Calculated properties

compound & symmetry & system & functional & remark & result \\
\hline
gaseous TeO2Br2 & - & name: dibromodioxotellurium & binary-encounter-Bethe (BEB) theory on G0W0 levels//ωB97X-D3(BJ) & not checked against measurements & peak position of the electron-impact ionization cross section 74 eV \\
MnCl$_2$ (10-14) surface & - & reaction Mn(C2H5)2* → Mn vacancy + Mn(C2H5)2(g) at a top Mn atom (originally bonded to 5 Cl), 1.58 nm² cell & rev-vdW-DF2//r²SCAN+rVV10 & not checked against measurements; a state may be metastable & energy required for desorption of the etch product 1.68 eV \\
β-Ga2O3 & C2/m & As on Ga's site, on the Ga site with 4 O neighbours at a mean 1.84 Å, net spin 0 μB at charge +2 and 1 μB at charge +1 & DD-r²SCAN & one charge is never the lowest (negative U); such values missed their lab check & E$_{opt}$ (vertical), electron photoionization to the conduction band from charge +1 3.54 eV \\
amorphous In-Ga-Zn oxide (In:Ga:Zn = 5:1:3) & - & In atom (bonded to 6 O at 2.13 to 2.49 Å), defect-free, quenched sample 5 & HSE06 on r²SCAN geometries & such values missed their lab check, which had only other elements; a learned potential made the glass & ¹¹⁵In C_Q 147 MHz \\
near-interface oxygen vacancy in a-Al$_2$O$_3$/a-SiO$_2$ & - & 2.1 Å into the amorphous Al2O3 from interface 1, total charge +2, reaction: H in the O vacancy + H on a nearby anion → the vacancy + H2 & HISS & one path at one site in one model; an end point may not be fully relaxed; may include a change elsewhere in the stack; the path dips below its start; the reactants have a lower arrangement; not checked against measurements & ΔE‡ (forward) 1.03 eV; reaction energy -0.10 eV \\
amorphous InGaZnO4 with 6.9 OH per nm² & - & band of the O-H stretch of hydrogen-bonded OH bonded to Ga and In (the higher in wavenumber of 2 such; one mode per cell) at the reacting site after the step O-H* + WF6 → O-WF5* + HF, 1.2 nm² cell & PBEsol & such values missed their lab check in r2SCAN+rVV10; one small patch, and a learned potential made the glass; the product may have lower forms & harmonic frequency 3488 cm⁻¹ \\
diffusion of the pair of substitutional Si and a vacancy on Al sites along the (112)[1-10] symmetric tilt grain boundary in θ-CuAl2 & - & - & PBEsol & not checked against measurements; the defect's lowest form includes an antisite, and might come apart & energy of the defect at the boundary minus that of the same defect in bulk CuAl$_2$ -1.28 eV \\
non-crystalline In–Ga–Zn oxide with [In]:[Ga]:[Zn] = 10:1:1 & - & O atom (bonded to 4 In; to 3 In without the defect; 2.74 Å from the defect) at an O vacancy with one H 2.5 Å away (charge -1; as H on metal; the missing O was bonded to 2 In and 1 Ga; the metals nearest to the vacant site are In at 1.4 Å, Ga at 1.6 Å, In at 2.2 Å, In at 3.2 Å and In at 3.5 Å) & HSE06 on r²SCAN geometries & such values missed their lab check; a learned potential made the glass; metals trap two of the electrons, and in HSE06 such forms are almost never as stable as charge +1 & electric quadrupole coupling constant C_Q of the O-17 nucleus 1.85 MHz \\
trivalent Si center back-bonded to two Si atoms and one O atom near the Si(001)/HfSiO$_4$ interface & - & 0.6 Å into the Si from interface 2, the lower (001) face of Si against HfSiO4, total charge 0, reaction: Si• + HCl → Si-Cl + H & LC-ωPBE & one path at one site in one model; an end point may not be fully relaxed; not checked against measurements & ΔE of reaction, isolated reactants to isolated products 0.75 eV \\
wurtzite AlN with O on 6.25% of the anion sites and compensating vacancies on 2.08% of the cation sites & - & (0001) film at -3% biaxial strain, Al47N45O3 cell, lowest unconstrained path found for polarization reversal in 48 formula units & HSE06 on r²SCAN+rVV10 geometries & not checked against measurements & transition-state energy for polarization switching, relative to the initial polar state 93.7 meV per formula unit \\
a single Ru adatom on Ta(110) with Ge in a quarter of its top layer & - & - & r²SCAN+rVV10 & the clean slab's structure differs between functionals; the added element's arrangement is assumed & adatom–surface-atom exchange energy -0.694 eV \\
HfO2 & Pca21 & Ti on Hf's site next to interstitial H, charge +1, C1 symmetry, local vibrational mode: the 2nd highest of 3, a bend or wag of H across its bond to O & HSE06 at r²SCAN's lattice & - & harmonic vibrational frequency 991 cm⁻¹ \\